Computed values

With r2SCAN+rVV10, we obtain for the (10-1) surface of As2S5 [P21/c] a surface energy σ of 0.15 J/m².

With QSGW with the vertex, we obtain for LiBeAs [P4/nmm, No. 129] a quasiparticle band gap from QSGW including vertex corrections of 2.10 eV and a lowest direct QP bandgap (QSGW incl. vertex correction) of 2.38 eV.

With isotropic Eliashberg theory in r2SCAN, we obtain for ScZnAl2 [P4/mmm, No. 123] a superconducting critical temperature T_c from the isotropic Eliashberg equations of 0.0 K.

With r2SCAN+rVV10, we obtain for Ge3SiTe4 [R3m] a κ_lat along the a axis at 300 K from the phonon Boltzmann equation in r2SCAN of 4.00 W/mK, a lattice contribution to the thermal conductivity along b at 300 K (Boltzmann transport, r2SCAN meta-GGA) of 4.00 W/mK, a phonon thermal conductivity along the c axis at 300 K from r2SCAN Boltzmann transport calculations of 2.76 W/mK, a r2SCAN BTE mean free path Λ_50 at 50% thermal conductivity accumulation at 300 K of 15.3 nm, an average LTC at 300 K excluding isotope scattering, from r2SCAN Boltzmann transport calculations of 3.66 W/mK and a fractional four-phonon contribution to the inverse lifetime of heat-carrying phonons at 300 K from Boltzmann transport theory at the r2SCAN level of 12.1 %.

With r2SCAN, from the optical spectrum, we obtain for La3Pd2Sn3 [Cmcm, No. 63] a ħω_p (Drude) of 2.27 eV.

With hybrid DFT (HSE06), we obtain for CaFe2O4-type BaGd2O4 a calculated smallest direct band-gap energy E_g,dir of 4.68 eV and a calculated E_gap with SO coupling of 4.66 eV.

Calculations on LaMnSbO6 [P-31c] with DFT (r2SCAN) yield a shear modulus of 61 GPa and a modulus of elasticity of 162 GPa.

With DFT (r2SCAN), we obtain for V3GaC2 [P63/mmc, No. 194] a B_0 of 216 GPa.

Calculations on ordered Mg0.25Hg0.75Te [P-43m, No. 215] with r2SCAN+rVV10 yield a shear modulus of 13 GPa and a modulus of elasticity of 36 GPa.

With DFT (r2SCAN), we obtain for FeCo3 [Pm-3m] a magnetization M of 2.04 μB/atom.

Calculations on AgZn2AlTe4 [I-42m, No. 121] with DFT (r2SCAN) yield a κ_lat along the a axis at 300 K from the phonon Boltzmann equation in r2SCAN of 4.66 W/mK, a lattice contribution to the thermal conductivity along b at 300 K (Boltzmann transport, r2SCAN meta-GGA) of 4.66 W/mK, a phonon thermal conductivity along the c axis at 300 K from r2SCAN Boltzmann transport calculations of 4.17 W/mK, a r2SCAN BTE mean free path Λ_50 at 50% thermal conductivity accumulation at 300 K of 148.3 nm, an average LTC at 300 K excluding isotope scattering, from r2SCAN Boltzmann transport calculations of 4.55 W/mK and a fractional four-phonon contribution to the inverse lifetime of heat-carrying phonons at 300 K from Boltzmann transport theory at the r2SCAN level of 20.0 %.

With DFT (r2SCAN), we obtain for ScFeAl [Amm2, No. 38] a mass density of 4.36 g/cm^3, a ΔE vs. competing phases of 1 meV per atom, a cohesive energy of 4.46 eV/atom and a DOS at the Fermi level of 0.40 per eV per atom.

Calculations on NiGeO3 [R-3, No. 148] (start: r²SCAN) with G0W0 from r2SCAN yield an E_g (G0W0/r2SCAN) of 4.24 eV, a minimum spin-conserving direct band gap (r2SCAN+G0W0) of 4.26 eV, a spin splitting of the conduction band edge (r2SCAN+G0W0) of 0.00 eV and a valence band edge spin splitting (G0W0 on r2SCAN) of 0.00 eV.

With DFT (r2SCAN), we obtain for BiMg2O4 [Fd-3m] a ΔH_f of -2.13 eV/atom.

With DFT (r2SCAN), we obtain for AcPt2In4 [Pnma, No. 62] an rms electron velocity at the Fermi level of 6.25 10⁵ m/s, a plasma frequency along the a axis of 2.46 eV, an ω_p,b of 5.51 eV and an ω_p,c of 3.12 eV.

With Meep, on r2SCAN with the gap of HSE06, we obtain for CaLa4Si3O13 [P-3] a 193 nm extinction ratio as a wire-grid polarizer of 0.7 dB and a WGP transmittance at 193 nm of 93 %.

With DFT (r2SCAN), we obtain for the BaHg2Sn2(100) surface [P4/nmm, No. 129] a surface energy σ of 0.50 J/m².

With r2SCAN+rVV10, we obtain for the Ga4GeSb2Te(102) surface [I-42m, No. 121] a surface energy σ of 0.72 J/m².

In the lab, NbN (fcc, Fm-3m) shows a linear thermal expansion coefficient of 10.1 10⁻⁶/K. Calculations on delta′-niobium mononitride [P63/mmc, No. 194] with DFT (r2SCAN) yield an absolute ratio of negative- to positive-Grüneisen mode contributions to thermal expansion at 300 K, calculated with r²SCAN of 0.00 % and a mean linear thermal expansion coefficient at 300 K within the full quasi-harmonic approximation (r2SCAN) of 5.0 ×10⁻⁶ K⁻¹.

With r2SCAN+U, we obtain for NiGa2O4 [Imma] a B_0 of 212 GPa.

Calculations on AgZn2BO4 [Pc, No. 7] with r2SCANh (remark: without LO-TO splitting) yield a maximum zone-center phonon frequency (no LO-TO splitting) of 944 cm^-1.

Calculations on Sr2ZnAl7 [P4mm] (spin-orbit: if heavy) with DFT (r2SCAN) yield an electrical resistivity due to phonon scattering at 300 K in the direction of highest conductivity (r²SCAN plus any spin-orbit coupling correction) of 11.80 μΩ·cm, a resistivity anisotropy ρ_max/ρ_min (r2SCAN, with any spin-orbit correction) of 7.50, a r2SCAN Ziman electron-phonon resistivity at 77 K, SOC-corrected where applicable of 2.31 μΩ·cm, a (1/ρ)(dρ/dT) of the phonon-limited resistivity at 300 K in r2SCAN with any SOC correction of 0.376 % per K, a Drude momentum relaxation time of electrons at 300 K in r2SCAN, with any spin-orbit coupling correction included of 17.0 fs and an unscreened free-carrier plasma energy (r2SCAN meta-GGA, any SOC correction included) of 4.16 eV.

With DFT (r2SCAN), we obtain for the Na2ZnSi2O6(130) surface [C2/c, No. 15] a surface energy σ of 1.04 J/m².

With DFT (r2SCAN), we obtain for Zr3RhO [Cmcm] a cell volume per atom of 16.8 Å³/atom.